Within DFT-r2SCAN, an O atom (bonded to 1 In, 1 Ga and 2 Zn; 3.63 Å from the defect) at an O vacancy holding two H (charge +2; as one H on metal and a hydroxyl; the missing O was bonded to 2 In and 1 Ga; nearest metals Ga at 1.8 Å, In at 2.4 Å, Zn at 2.9 Å, In at 3.0 Å and In at 3.7 Å) in amorphous InGaZnO4 (cooled at 270 K/ps) (remark: not checked against measurements; a learned potential made the glass; without the cell's charged background, about 0.2 eV higher per unit of positive charge; with the core hole its sign may differ) is found to have an initial-state O 1s binding energy relative to the average for oxygen in the defect-free film of 1.03 eV and an initial-state O 1s core-level binding energy shift relative to the same atom in the defect-free structure of 0.18 eV.
An O atom (bonded to 1 In and 2 Ga; 3.11 Å from the defect) at an O vacancy holding two H (charge +2; as one H on metal and a hydroxyl; the missing O was bonded to 1 In and 2 Ga; nearest metals Ga at 1.8 Å, In at 2.1 Å, Ga at 2.2 Å, In at 3.3 Å and Ga at 3.6 Å) in amorphous indium gallium oxide with an atomic In:Ga ratio of 1:2 was studied in DFT-r2SCAN (remark: not checked against measurements; a learned potential made the glass; the structure isn't a minimum in HSE06; without the cell's charged background, about 0.2 eV higher per unit of positive charge; with the core hole its sign may differ), where its initial-state O 1s binding energy relative to the average for oxygen in the defect-free film equals 0.19 eV and its initial-state O 1s core-level binding energy shift relative to the same atom in the defect-free structure equals -0.01 eV.
An O atom (bonded to 1 Ga and 2 Zn; to 1 Ga and 3 Zn without the defect; 3.43 Å from the defect) at an O vacancy (charge 0; the missing O was bonded to 1 In, 1 Ga and 2 Zn; nearest metals Zn at 1.6 Å, In at 1.9 Å, Zn at 2.3 Å, Ga at 2.5 Å and Zn at 3.2 Å) in a-InGaZnO (In:Ga:Zn = 1:1:2) was studied in DFT-r2SCAN (remark: not checked against measurements; a learned potential made the glass; it may ionize in a larger cell; includes a lasting rearrangement of the glass; with the core hole its sign may differ), where its initial-state O 1s binding energy relative to the average for oxygen in the defect-free film equals -0.07 eV and its initial-state O 1s core-level binding energy shift relative to the same atom in the defect-free structure equals -0.52 eV.
An O atom (bonded to 3 In and 1 Zn; 3.23 Å from the defect) at an O vacancy holding one H (charge +1; as H on metal; the missing O was bonded to 3 In and 1 Zn; nearest metals In at 2.0 Å, In at 2.3 Å, In at 2.5 Å, Zn at 2.6 Å and Zn at 2.6 Å) in amorphous indium zinc oxide with an atomic In:Zn ratio of 1:1 was studied in DFT-r2SCAN (remark: not checked against measurements; a learned potential made the glass; without the cell's charged background, about 0.2 eV higher per unit of positive charge; with the core hole its sign may differ), where its initial-state O 1s binding energy relative to the average for oxygen in the defect-free film equals -0.47 eV and its initial-state O 1s core-level binding energy shift relative to the same atom in the defect-free structure equals -0.11 eV.
Within DFT-r2SCAN, an O atom (bonded to 2 In, 1 Ga and 1 Zn; 3.48 Å from the defect) at interstitial H (charge -1; as a hydroxyl; nearest metals Zn at 2.2 Å, In at 2.4 Å, In at 2.6 Å, Ga at 2.7 Å and Zn at 3.2 Å) in a-InGaZnO (In:Ga:Zn = 4:1:1) (remark: not checked against measurements; a learned potential made the glass; the structure isn't a minimum in HSE06; metals trap two of the electrons, and in HSE06 such forms are almost never as stable as charge +1; includes a lasting rearrangement of the glass; without the cell's charged background, about 0.2 eV higher per unit of positive charge; with the core hole its sign may differ) is found to have an initial-state O 1s binding energy relative to the average for oxygen in the defect-free film of 0.33 eV and an initial-state O 1s core-level binding energy shift relative to the same atom in the defect-free structure of -0.04 eV.
An O atom (bonded to 1 Ga and 3 Zn; 3.43 Å from the defect) at an O vacancy (charge 0; the missing O was bonded to 1 Ga and 2 Zn; nearest metals Ga at 1.5 Å, Zn at 1.6 Å, Zn at 2.0 Å, Ga at 3.1 Å and Zn at 3.6 Å) in amorphous Ga-Zn oxide (Ga:Zn = 1:2) was studied in DFT-r2SCAN (remark: not checked against measurements; a learned potential made the glass; with the core hole its sign may differ), where its initial-state O 1s binding energy relative to the average for oxygen in the defect-free film equals 0.30 eV and its initial-state O 1s core-level binding energy shift relative to the same atom in the defect-free structure equals 0.15 eV.
An O atom (bonded to 1 In and 2 Ga; 2.73 Å from the defect) at an O vacancy holding one H (charge +1; as H on metal; the missing O was bonded to 1 In and 2 Ga; nearest metals Ga at 1.8 Å, In at 1.9 Å, Ga at 2.2 Å, Ga at 3.6 Å and Ga at 3.7 Å) in a-InGaZnO (In:Ga:Zn = 1:2:1) was studied in DFT-r2SCAN (remark: not checked against measurements; a learned potential made the glass; includes a lasting rearrangement of the glass; without the cell's charged background, about 0.2 eV higher per unit of positive charge; with the core hole its sign may differ), where its initial-state O 1s binding energy relative to the average for oxygen in the defect-free film equals -0.26 eV and its initial-state O 1s core-level binding energy shift relative to the same atom in the defect-free structure equals -0.27 eV.
Within DFT-r2SCAN, an O atom (bonded to 1 In and 2 Zn; 3.30 Å from the defect) at an O vacancy holding one H (charge +1; as H on metal; the missing O was bonded to 1 In, 2 Ga and 1 Zn; nearest metals Ga at 1.8 Å, Zn at 2.0 Å, Ga at 2.3 Å, In at 2.6 Å and In at 3.3 Å) in amorphous In-Ga-Zn oxide (In:Ga:Zn = 2:1:3) (remark: not checked against measurements; a learned potential made the glass; without the cell's charged background, about 0.2 eV higher per unit of positive charge; with the core hole its sign may differ) is found to have an initial-state O 1s binding energy relative to the average for oxygen in the defect-free film of -0.23 eV and an initial-state O 1s core-level binding energy shift relative to the same atom in the defect-free structure of -0.14 eV.
Within DFT-r2SCAN, an O atom (bonded to 4 Zn; 3.51 Å from the defect) at interstitial H (charge -1; as H on metal; nearest metals Zn at 1.7 Å, Zn at 1.7 Å, Zn at 2.6 Å, Zn at 2.6 Å and Zn at 2.7 Å) in amorphous indium zinc oxide with an atomic In:Zn ratio of 1:3 (remark: not checked against measurements; a learned potential made the glass; usually not the lowest form at this charge; without the cell's charged background, about 0.2 eV higher per unit of positive charge; with the core hole its sign may differ) is found to have an initial-state O 1s binding energy relative to the average for oxygen in the defect-free film of -0.24 eV and an initial-state O 1s core-level binding energy shift relative to the same atom in the defect-free structure of -0.04 eV.
Within DFT-r2SCAN, an O atom (bonded to 2 In and 2 Ga; 3.96 Å from the defect) at an O vacancy holding two H (charge +2; as one H on metal and a hydroxyl; the missing O was bonded to 1 In and 3 Ga; nearest metals Ga at 1.9 Å, Ga at 2.2 Å, Ga at 2.3 Å, In at 2.5 Å and Ga at 3.6 Å) in amorphous indium gallium oxide with an atomic In:Ga ratio of 1:5 (remark: not checked against measurements; a learned potential made the glass; without the cell's charged background, about 0.2 eV higher per unit of positive charge; with the core hole its sign may differ) is found to have an initial-state O 1s binding energy relative to the average for oxygen in the defect-free film of -0.04 eV and an initial-state O 1s core-level binding energy shift relative to the same atom in the defect-free structure of 0.40 eV.
Within DFT-r2SCAN, an O atom (bonded to 3 Ga; 3.77 Å from the defect) at interstitial H (charge -1; as H on metal; nearest metals Ga at 1.7 Å, Ga at 2.0 Å, Ga at 2.2 Å, Ga at 2.7 Å and Ga at 2.9 Å) in amorphous gallium zinc oxide with an atomic Ga:Zn ratio of 5:1 (remark: not checked against measurements; a learned potential made the glass; usually not the lowest form at this charge; without the cell's charged background, about 0.2 eV higher per unit of positive charge; with the core hole its sign may differ) is found to have an initial-state O 1s binding energy relative to the average for oxygen in the defect-free film of -0.12 eV and an initial-state O 1s core-level binding energy shift relative to the same atom in the defect-free structure of 0.00 eV.
Within DFT-r2SCAN, an O atom (bonded to 3 Ga; 3.43 Å from the defect) at interstitial H (charge -1; as a hydroxyl; nearest metals Ga at 2.5 Å, Ga at 2.5 Å, Zn at 2.6 Å, Zn at 2.7 Å and Ga at 3.1 Å) in amorphous Ga-Zn oxide (Ga:Zn = 2:1) (remark: not checked against measurements; a learned potential made the glass; metals trap two of the electrons, and in HSE06 such forms are almost never as stable as charge +1; includes a lasting rearrangement of the glass; without the cell's charged background, about 0.2 eV higher per unit of positive charge; with the core hole its sign may differ) is found to have an initial-state O 1s binding energy relative to the average for oxygen in the defect-free film of -0.50 eV and an initial-state O 1s core-level binding energy shift relative to the same atom in the defect-free structure of -0.51 eV.
Within DFT-r2SCAN, an O atom (bonded to 3 In; 3.89 Å from the defect) at interstitial H (charge -1; as a hydroxyl; nearest metals In at 2.6 Å, In at 2.7 Å, In at 2.7 Å, In at 2.8 Å and In at 2.9 Å) in In2O3 in the amorphous state (remark: not checked against measurements; a learned potential made the glass; it may ionize in a larger cell; metals trap two of the electrons, and in HSE06 such forms are almost never as stable as charge +1; without the cell's charged background, about 0.2 eV higher per unit of positive charge; with the core hole its sign may differ) is found to have an initial-state O 1s binding energy relative to the average for oxygen in the defect-free film of -0.60 eV and an initial-state O 1s core-level binding energy shift relative to the same atom in the defect-free structure of -0.07 eV.
Within DFT-r2SCAN, an O atom (bonded to 4 In; to 3 In without the defect; 3.62 Å from the defect) at interstitial H (charge -1; as a hydroxyl; nearest metals In at 2.6 Å, Ga at 2.6 Å, Ga at 2.8 Å, In at 2.8 Å and In at 3.1 Å) in amorphous In-Ga-Zn oxide (In:Ga:Zn = 10:1:1) (remark: not checked against measurements; a learned potential made the glass; it may ionize in a larger cell; metals trap two of the electrons, and in HSE06 such forms are almost never as stable as charge +1; includes a lasting rearrangement of the glass; without the cell's charged background, about 0.2 eV higher per unit of positive charge; with the core hole its sign may differ) is found to have an initial-state O 1s binding energy relative to the average for oxygen in the defect-free film of -0.06 eV and an initial-state O 1s core-level binding energy shift relative to the same atom in the defect-free structure of 0.02 eV.
An O atom (bonded to 1 In, 1 Ga and 2 Zn; 3.21 Å from the defect) at an O vacancy holding one H (charge -1; as H on metal; the missing O was bonded to 2 In and 2 Ga; nearest metals In at 1.5 Å, Zn at 1.7 Å, In at 2.3 Å, Ga at 2.8 Å and Ga at 3.7 Å) in a-InGaZnO (In:Ga:Zn = 4:2:3) was studied in DFT-r2SCAN (remark: not checked against measurements; a learned potential made the glass; metals trap two of the electrons, and in HSE06 such forms are almost never as stable as charge +1; without the cell's charged background, about 0.2 eV higher per unit of positive charge; with the core hole its sign may differ), where its initial-state O 1s binding energy relative to the average for oxygen in the defect-free film equals 0.64 eV and its initial-state O 1s core-level binding energy shift relative to the same atom in the defect-free structure equals 0.18 eV.
Within DFT-r2SCAN, an O atom (bonded to 1 In, 1 Ga and 2 Zn; 3.67 Å from the defect) at interstitial H (charge +1; as a hydroxyl; nearest metals Zn at 2.4 Å, Zn at 2.5 Å, In at 2.8 Å, Ga at 3.0 Å and In at 3.1 Å) in a-InGaZnO (In:Ga:Zn = 2:1:2) (remark: not checked against measurements; a learned potential made the glass; without the cell's charged background, about 0.2 eV higher per unit of positive charge; with the core hole its sign may differ) is found to have an initial-state O 1s binding energy relative to the average for oxygen in the defect-free film of 0.06 eV and an initial-state O 1s core-level binding energy shift relative to the same atom in the defect-free structure of 0.03 eV.